First-principles data

## ferroelectric o-phase (Pca21) ZrO₂ (001) layer between two grounded Ru (0001) contacts, 8-cation-layer monodomain film, sharp interfaces, hcp Ru electrodes strained to the film lattice, P referenced to cubic fluorite
r2SCAN+rVV10 results
remark: this method missed its lab check; the electrode is strained by up to 5.5%; includes any change in the interface's bonding
change in the electron barrier on polarization switching (pointing away from the electrode minus toward it): -0.19 eV
change in the electron barrier on polarization switching (pointing away from the electrode minus toward it, scaled to a thick film): -0.18 eV
effective screening length: -0.014 Å

## (0001)-oriented wurtzite AlN between short-circuited (110)-oriented RhAl electrodes, tFE = 8 cation layers, RhAl (CsCl type) strained to match the FE, single domain, abrupt metal/FE interfaces
PBEsol on r2SCAN+rVV10 geometries results
remark: the same calculation in r2SCAN+rVV10 missed its lab check; the electrode is strained by up to 6.4%; sensitive to the k-mesh; includes any change in the interface's bonding
change in the electron barrier on polarization switching (pointing away from the electrode minus toward it): 0.17 eV

## P4mm BaTiO₃(001) ferroelectric capacitor with RuO₂-terminated SrRuO₃(001) top and bottom electrodes in short circuit, ferroelectric thickness 17 cation layers, BaO terminal planes, cubic perovskite SrRuO₃ contacts strained to match the film, ideally abrupt interfaces, one domain
RPBE on r2SCAN+rVV10 geometries results
remark: the same calculation in r2SCAN+rVV10 missed its lab check; sensitive to spin; a band edge may be pinned at the Fermi level; includes any change in the interface's bonding
change in the electron barrier on polarization switching (pointing away from the electrode minus toward it): 0.70 eV

## ferroelectric o-phase (Pca21) Hf₀.₅Zr₀.₅O₂ (111) layer between two grounded Ru (0001) contacts, abrupt monodomain MFM stack, ordered alloy of 10 cation layers, hcp Ru strained to the ferroelectric's lattice, P with respect to cubic fluorite
PBEsol on r2SCAN+rVV10 geometries results
remark: the same calculation in r2SCAN+rVV10 missed its lab check; includes any change in the interface's bonding
change in the electron barrier on polarization switching (pointing away from the electrode minus toward it): -0.20 eV

## tetragonal P4mm PbTiO₃(001) ferroelectric capacitor with Pt(001) electrodes under short-circuit boundary conditions, 17 cation planes thick, ending in PbO, fcc Pt strained to fit the film, single domain, with Ba in place of all the outermost cations at its top interface, at the bottom electrode
LDA on r2SCAN+rVV10 geometries results
remark: the same calculation in r2SCAN+rVV10 missed its lab check; carriers spilled into the film in r2SCAN+rVV10, so barriers and fields reflect a pinned band edge, not the interface; an interface reacted; includes any change in the interface's bonding
change in the electron barrier on polarization switching (pointing away from the electrode minus toward it): 0.25 eV

## tetragonal P4mm KNbO₃(001) ferroelectric capacitor with Ir(001) electrodes under short-circuit boundary conditions, 17 cation planes thick, ending in NbO2, fcc Ir strained to fit the film, abrupt single-domain model
PBEsol on r2SCAN+rVV10 geometries results
remark: the same calculation in r2SCAN+rVV10 missed its lab check; sensitive to the k-mesh; carriers spilled into the film in r2SCAN+rVV10, so barriers and fields reflect a pinned band edge, not the interface; includes any change in the interface's bonding
change in the electron barrier on polarization switching (pointing away from the electrode minus toward it): 0.65 eV

## wurtzite-phase AlN (0001) layer between two grounded Ni-terminated NiSi₂ (001) contacts, 8-cation-plane slab, NiSi₂ of the fluorite type strained in plane to fit the ferroelectric, abrupt interfaces, no domain walls
LDA on r2SCAN+rVV10 geometries results
remark: the same calculation in r2SCAN+rVV10 missed its lab check; an electrode reconstructed; includes any change in the interface's bonding
change in the electron barrier on polarization switching (pointing away from the electrode minus toward it): 0.70 eV

## short-circuited TiN(111)/Hf₀.₅Zr₀.₅O₂(001)/TiN(111) capacitor with a polar Pca2_1 film and Ti-terminated electrodes, 8 cation planes thick, ordered alloy, rock-salt TiN strained to fit the film, abrupt single-domain model, polarization counted from cubic fluorite, with Ti in place of all the outermost cations at its top interface, at the top electrode
TASK on r2SCAN+rVV10 geometries results
remark: the same calculation in r2SCAN+rVV10 missed its lab check; sensitive to spin; includes any change in the interface's bonding
change in the electron barrier on polarization switching (pointing away from the electrode minus toward it): 0.86 eV